Simulation summary

Calculations on SbSAt in P21/m, no. 11 with DFT-PBEsol (remark: doubtful) yield a static permittivity of 38.

With PET-MAD-S 1.6 (machine-learned potential), we obtain for In4NP3 in P3m1, no. 156 a volume of 23 Å³/atom.

With DFT-PBEsol, we obtain for ordered Mg0.5Cd0.5SiP2 in I-4, no. 82 a bulk modulus of 79 GPa.

With DFT (r2SCAN), we obtain for MgCd2Zn3S6 in Pmm2 a volume of 22 Å³/atom.

Calculations on Cd4SSe3 in P-4m2 with DFT-PBEsol yield a shear modulus (Hill average) of 15.78 GPa, a Young's modulus (Hill average) of 43.17 GPa, an elastic constant C11 of 81.19 GPa, an elastic constant C12 of 34.46 GPa and an elastic constant C13 of 48.53 GPa.

Calculations on HgKRbTe in I-4m2, no. 119 with DFT (r2SCAN) yield a mean electronic relative permittivity of 5.692, a long-wavelength refractive index (mean over directions) of 2.386 and a birefringence (extraordinary less ordinary index) of 0.000.

Calculations on ordered HfS1.5Te0.5 in Pm, no. 6 with rev-vdW-DF2 yield a density of states within about 0.2 eV of the Fermi level of 0.073 states/eV per atom.

Calculations on Sn2ZrS2Se4 in P3m1, no. 156 with DFT (LDA) yield a volume of 23 Å³/atom.